r²SCAN predicts that Ca3LaPt8 (P3m1) has a real part of the dielectric function at 633 nm of -2.9 and an imaginary part of the dielectric function at 633 nm of 19.

r2SCAN+rVV10 shifted to the HSE06 gap gives KBiSnS3 (P2_1/m) a static refractive index n(0) of 2.76, a high-frequency dielectric constant ε∞ of 7.64, a real part of the complex refractive index at 589 nm of 3.17, a long-wavelength birefringence of 0.120, a birefringence at a wavelength of 589 nm of 0.136 and a direct optical absorption onset E_onset at 1 μm⁻¹ of 2.20 eV.

r²SCAN predicts that Au3Sn2 (P-3m1) has a real part of the dielectric function at 633 nm of -21 and an imaginary part of the dielectric function at 633 nm of 26.

r²SCAN predicts that CoIr2Ga3 (P4/mmm) has a magnetic moment per atom of 0.00 μ_B/atom.

r²SCAN predicts that Ca2AgAu3Sn4 (P-4m2) has an unscreened Drude plasma frequency ħω_p of 5.24 eV, a minimum unscreened ħω_p over polarizations of 5.17 eV, an energy of the lowest-lying plasmon of 12.03 eV, a localized surface plasmon resonance quality factor −ε1/ε2 at 633 nm of 0.14, an absorptance averaged over the solar spectrum in the opaque limit of 38 % and a visible light transmittance of a 10 nm film of 34 %.

r²SCAN predicts that LaZrNi2 (P4/mmm) has a Vzz(La) of -22.9 ×10²¹ V/m², an EFG asymmetry parameter η at the La site of 0.00, a modulus of the lanthanum nuclear quadrupole coupling e²Qq/h of 114 MHz, a maximum lanthanum nuclear quadrupole resonance (NQR) frequency of 24.5 MHz, a Vzz(Zr) of 8.57 ×10²¹ V/m² and an EFG asymmetry parameter η at the Zr site of 0.00.

r2SCAN+U predicts that Na4Y3VO8 (C2/m) has an electron effective mass for density of states calculations of 5.4 m_e, a CB effective density of states at room temperature of 3.2e+20 cm⁻³, an energy separation to the next conduction band of the same spin of 1.08 eV, a hole density-of-states effective mass of 25 m_e, a Nv at room temperature of 3.1e+21 cm⁻³ and an energy offset ΔE to the next same-spin valence band of 0.00 eV.

r²SCAN predicts that SrNi3Ga2 (P6/mmm) has a modulus of the nickel nuclear quadrupole coupling e²Qq/h of 0.664 MHz, a maximum nickel nuclear quadrupole resonance (NQR) frequency of 0.333 MHz, a Vzz(Ga) of -7.33 ×10²¹ V/m², an EFG asymmetry parameter η at the Ga site of 0.00, a modulus of the gallium nuclear quadrupole coupling e²Qq/h of 30.3 MHz and a maximum gallium nuclear quadrupole resonance (NQR) frequency of 15.2 MHz.

r2SCAN+U gives lanthanum nickel manganite (Fm-3m) a Nv at room temperature of 2.3e+20 cm⁻³, an energy offset ΔE to the next same-spin valence band of 0.00 eV and an absolute energy difference between the majority- and minority-spin VBMs of 0.75 eV.

r²SCAN predicts that Sc2InO (Cmcm) has a lightness in the CIE L*a*b* color space of 75, a CIELAB a* (+ red, − green) of 0.00, a b* (CIELAB color) of 3 and a C* value in CIELAB color space of 3.

r²SCAN predicts that PaCoGeH (P-6m2) has a germanium 4s occupation number per atom of 1.2, a germanium 4s band centre (filled states only, Fermi level at zero) of -8.79 eV, a germanium 4p occupation number per atom of 2.7, a germanium 4p band centre (filled states only, Fermi level at zero) of -2.74 eV, a hydrogen 1s occupation number per atom of 1.0 and a hydrogen 1s band centre (filled states only, Fermi level at zero) of -6.11 eV.

r2SCAN+rVV10 predicts that Rb3Na2CuP2 (P63/mmc) has an average volume per atom of 29.3 Å3/atom.